Computed values

surface reaction between N(CH$_{3}$)$_{2}$* and HCOOH* giving HN(CH$_{3}$)$_{2}$* and HCOO* on tungsten (110) | harmonic transition-state theory on rev-vdW-DF2 (remark: this method missed its lab check on barriers) | log10 of the forward rate constant in s⁻¹ at 200 °C, per site at unit coverages: 7.6 | log10 of the forward rate constant in s⁻¹ at 300 °C, per site at unit coverages: 8.5 | log10 of the forward rate constant in s⁻¹ at 400 °C, per site at unit coverages: 9.2 | log10 of the reverse rate constant in s⁻¹ at 300 °C, per site at unit coverages: 5.7
dissociation of adsorbed CH$_{3}$NH$_{2}$ into adsorbed CH$_{2}$NH$_{2}$ and H on the Al/Sc-terminated Al$_{3}$Sc(111) surface | harmonic transition-state theory on RPBE//rev-vdW-DF2 | log10 k$_{f}$(200 °C) in s⁻¹: -2.5 | log10 k$_{f}$(300 °C) in s⁻¹: 0.1 | log10 k$_{f}$(400 °C) in s⁻¹: 2.0 | log10 of the reverse rate constant in s⁻¹ at 300 °C, per site at unit coverages: 3.1 | log10 of the reactive uptake coefficient per gas-surface collision at T = 300 °C: -11.1
reaction Ti(N(CH3)2)2(NH2)(Cp)* → Ti(N(CH3)2)2Cp(NH)* + H* on N/Ti-terminated TiN(100) | harmonic transition-state theory on r2SCAN+rVV10//rev-vdW-DF2 (remark: the same calculation in rev-vdW-DF2 missed its lab check on barriers) | log10 k$_{f}$(200 °C) in s⁻¹: 1.9 | log10 k$_{f}$(300 °C) in s⁻¹: 3.8 | log10 k$_{f}$(400 °C) in s⁻¹: 5.2 | log10 of the reverse rate constant in s⁻¹ at 300 °C, per site at unit coverages: 4.5
reaction SiH$_{3}$SiH$_{2}$SiH$_{2}$* → SiH$_{3}$SiH$_{2}$* + SiH$_{2}$* on Si-terminated MnP-type RhSi(011) (axes b < a < c) | harmonic transition-state theory on rev-vdW-DF2 (remark: this method missed its lab check on barriers; the saddle has no imaginary mode on a rigid slab) | log10 k$_{f}$(200 °C) in s⁻¹: 7.6 | log10 k$_{f}$(300 °C) in s⁻¹: 8.6 | log10 k$_{f}$(400 °C) in s⁻¹: 9.3
HCOO(a) → CO$_{2}$(a) + H(a) on the Ru(10-15) facet | harmonic transition-state theory on RPBE//rev-vdW-DF2 | log10 k$_{f}$(200 °C) in s⁻¹: 0.4 | log10 k$_{f}$(300 °C) in s⁻¹: 2.5 | log10 k$_{f}$(400 °C) in s⁻¹: 4.0 | log10 of the reverse rate constant in s⁻¹ at 300 °C, per site at unit coverages: 5.9
SiCH₃(ads) → CH₃(ads) + Si(ads) on Si-terminated CoSi₂(111) | harmonic transition-state theory on rev-vdW-DF2 (remark: this method missed its lab check on barriers) | log10 k$_{f}$(200 °C) in s⁻¹: -3.4 | log10 k$_{f}$(300 °C) in s⁻¹: -0.6 | log10 k$_{f}$(400 °C) in s⁻¹: 1.4 | log10 of the reverse rate constant in s⁻¹ at 300 °C, per site at unit coverages: 2.8
SiC_ad → C$_{ad}$ + Si_ad on Al/Rh-terminated RhAl(110) | harmonic transition-state theory on RPBE//rev-vdW-DF2 (remark: the saddle has no imaginary mode on a rigid slab) | log10 k$_{f}$(200 °C) in s⁻¹: 3.2 | log10 k$_{f}$(300 °C) in s⁻¹: 4.8 | log10 k$_{f}$(400 °C) in s⁻¹: 6.0 | log10 of the reverse rate constant in s⁻¹ at 300 °C, per site at unit coverages: 9.3
surface reaction Rh(C$_{2}$H$_{5}$)(PF$_{3}$)$_{2}$(ads) + H(ads) → Rh(PF$_{3}$)$_{2}$(ads) + C$_{2}$H$_{6}$(ads) on Rh(111) | harmonic transition-state theory on optB88-vdW//rev-vdW-DF2 (remark: the same calculation in rev-vdW-DF2 missed its lab check on barriers) | log10 of the forward rate constant in s⁻¹ at 200 °C, per site at unit coverages: 5.7 | log10 of the forward rate constant in s⁻¹ at 300 °C, per site at unit coverages: 7.0 | log10 of the forward rate constant in s⁻¹ at 400 °C, per site at unit coverages: 7.9 | log10 of the reverse rate constant in s⁻¹ at 300 °C, per site at unit coverages: 6.0
reaction Si(CH3)(N(CH3)2)* → SiN(CH3)2* + CH3* on Mo(110) | harmonic transition-state theory on rev-vdW-DF2 (remark: this method missed its lab check on barriers) | log10 k$_{f}$(200 °C) in s⁻¹: 3.9 | log10 k$_{f}$(300 °C) in s⁻¹: 5.5 | log10 k$_{f}$(400 °C) in s⁻¹: 6.7 | log10 of the reverse rate constant in s⁻¹ at 300 °C, per site at unit coverages: 2.4
the reaction SiFI2* → SiFI* + I* on Ru/Si-terminated CsCl-type RuSi(110) | harmonic transition-state theory on optB88-vdW//rev-vdW-DF2 (remark: the same calculation in rev-vdW-DF2 missed its lab check on barriers) | log10 k$_{f}$(200 °C) in s⁻¹: 9.4 | log10 k$_{f}$(300 °C) in s⁻¹: 10.0 | log10 k$_{f}$(400 °C) in s⁻¹: 10.5 | log10 of the reverse rate constant in s⁻¹ at 300 °C, per site at unit coverages: 10.7
H elimination from cyclo[C(CH$_{3}$)(SiH$_{2}$)CHCHCHCH]* to give cyclo[C(CH$_{3}$)(SiH)CHCHCHCH]* + H* on the Si-terminated (011) face of PtSi (b < a < c) | harmonic transition-state theory on r2SCAN+rVV10//rev-vdW-DF2 (remark: the same calculation in rev-vdW-DF2 missed its lab check on barriers; the saddle has no imaginary mode on a rigid slab) | log10 k$_{f}$(200 °C) in s⁻¹: 5.8 | log10 k$_{f}$(300 °C) in s⁻¹: 7.0 | log10 k$_{f}$(400 °C) in s⁻¹: 7.8 | log10 of the reverse rate constant in s⁻¹ at 300 °C, per site at unit coverages: 4.5
the reaction Ni(CH2CHCH2)(Cp)* → Ni(Cp)* + CH2CHCH2* on Al/Ni-terminated NiAl(110) precovered with 12.8 Al per nm², 0.94 nm² cell | harmonic transition-state theory on rev-vdW-DF2 (remark: this method missed its lab check on clean surfaces' barriers; DFT didn't follow the whole path; may be too fast, as any rise to the separated fragments isn't counted) | log10 k$_{f}$(200 °C) in s⁻¹: 8.0 | log10 k$_{f}$(300 °C) in s⁻¹: 8.9 | log10 k$_{f}$(400 °C) in s⁻¹: 9.6 | log10 of the reactive uptake coefficient per gas-surface collision at T = 300 °C: -2.0
the reaction Ni(tmeda)Cl* → NiCl* + tmeda* on Ni/Si-terminated NiSi(111), tmeda: tetramethylethylenediamine | harmonic transition-state theory on optB88-vdW//rev-vdW-DF2 (remark: the same calculation in rev-vdW-DF2 missed its lab check on barriers) | log10 k$_{f}$(200 °C) in s⁻¹: 9.3 | log10 k$_{f}$(300 °C) in s⁻¹: 10.1 | log10 k$_{f}$(400 °C) in s⁻¹: 10.7 | log10 of the reverse rate constant in s⁻¹ at 300 °C, per site at unit coverages: 8.1
Al–ligand bond cleavage in adsorbed Al(N(CH$_{3}$)$_{2}$)3I yielding surface-bound Al(N(CH$_{3}$)$_{2}$)2I and N(CH$_{3}$)$_{2}$ fragments on Al-terminated Al$_{3}$Ti(110) | harmonic transition-state theory on rev-vdW-DF2 (remark: this method missed its lab check on barriers) | log10 k$_{f}$(200 °C) in s⁻¹: 9.1 | log10 k$_{f}$(300 °C) in s⁻¹: 9.8 | log10 k$_{f}$(400 °C) in s⁻¹: 10.3 | log10 of the reverse rate constant in s⁻¹ at 300 °C, per site at unit coverages: -0.1
the reaction CH3F* → CH3* + F* on Si-terminated C49-TiSi2(021) (axes a < c < b) | harmonic transition-state theory on optB88-vdW//rev-vdW-DF2 (remark: the same calculation in rev-vdW-DF2 missed its lab check on barriers) | log10 k$_{f}$(200 °C) in s⁻¹: 4.2 | log10 k$_{f}$(300 °C) in s⁻¹: 5.7 | log10 k$_{f}$(400 °C) in s⁻¹: 6.7 | log10 of the reverse rate constant in s⁻¹ at 300 °C, per site at unit coverages: -14.1 | log10 of the reactive uptake coefficient per gas-surface collision at T = 300 °C: -6.5
CH$_{2}$C(C)NH$_{2}$(a) → CHC(C)NH$_{2}$(a) + H(a) on the Co(0001) facet | harmonic transition-state theory on r2SCAN+rVV10//rev-vdW-DF2 (remark: the same calculation in rev-vdW-DF2 missed its lab check on barriers) | log10 k$_{f}$(200 °C) in s⁻¹: 7.0 | log10 k$_{f}$(300 °C) in s⁻¹: 8.1 | log10 k$_{f}$(400 °C) in s⁻¹: 8.9 | log10 of the reverse rate constant in s⁻¹ at 300 °C, per site at unit coverages: 7.4